Simulation summary

* Mg₂CaAsP (P3̄m1), SL with (m, n) = (2, 2): PBEsol E_f -0.95 eV per atom
* AgGeP (R3m): SCAN (remark: doubtful: it includes the strain energy of another functional's geometry) E_f 0.01 eV per atom
* Zn₂HgCdTe₂Se₂ (Cm): LDA (remark: doubtful: it includes the strain energy of another functional's geometry) E_f -0.35 eV per atom
* ordered Mg₀.₈₇₅Cd₀.₁₂₅O (Cmmm): WC (remark: doubtful: it includes the strain energy of another functional's geometry) E_f -2.71 eV per atom
* Cs2YLuS4 (P-3m1): r2SCAN+D3(BJ)-ATM E_f -2.21 eV per atom
* Na2MgGeTe4 (I-42m): PBEsol E_f -0.58 eV per atom
* ScLuCS (R3m): PET-OMat-S (machine-learned potential) E_f -1.36 eV per atom
* AlGa₂InSb₄ (P3m1): PBEsol E_f -0.08 eV per atom
* ZnPd₃ (P6̄m2): MACE-MPA-0 (machine-learned potential) E_f -0.25 eV per atom
* Zn₂CuZr₃ (P4/mmm): MACE-MPA-0 (machine-learned potential) E_f -0.22 eV per atom
* SnMgBa (P4/nmm): r2SCAN E_f -0.70 eV per atom
* AlTaZrC (P3̄m1): PET-MAD-S 1.6 (machine-learned potential) E_f -0.66 eV per atom
* Co₂NiGeSi₂ (P4mm): LDA (remark: doubtful: it includes the strain energy of another functional's geometry) E_f -0.37 eV per atom
* CaSnSeTe (Pmm2): LAK (remark: doubtful: it includes the strain energy of another functional's geometry) E_f -1.06 eV per atom
* AlNaH₂ (Cmcm): PET-OMat-S (machine-learned potential) E_f -0.12 eV per atom
* La2SeSHF (P3m1), 1 + 1 superlattice: SCAN E_f -2.61 eV per atom